Calculated properties

ScRh2NiB (P4/mmm), neutral Sc vacancy, 30-atom simulation cell / r²SCAN / average outward movement of the atoms coordinating the defect site: 0.016 Å / largest atomic shift in the host crystal: 0.049 Å
Ni3Si (I4/mmm), neutral Ni vacancy (site 3 of 3), 32-atom simulation cell / r²SCAN / average outward movement of the atoms coordinating the defect site: -0.036 Å / largest atomic shift in the host crystal: 0.125 Å
ordered AlAs0.6Sb0.4 (R3m), neutral Al on the Sb site (site 2 of 2), 40-atom simulation cell / r²SCAN / average outward movement of the atoms coordinating the defect site: -0.053 Å / largest atomic shift in the host crystal: 0.105 Å
Mn2FeSi (I4/mmm), neutral Fe vacancy, 32-atom simulation cell / r²SCAN (remark: doubtful: the cells may differ in a second way, such as a distortion that only some of them made, so their differences needn't come from the stated change) / average outward movement of the atoms coordinating the defect site: -0.206 Å / largest atomic shift in the host crystal: 0.296 Å